DFT results

Sn₄Ge₂Si₃C₃ in Cm / DFT (LDA) (remark: doubtful: it includes the strain energy of another functional's geometry) / energy relative to the composition-weighted average of Ge₂SiC and Sn₂SiC in their P3m1 forms 7.273 meV atom⁻¹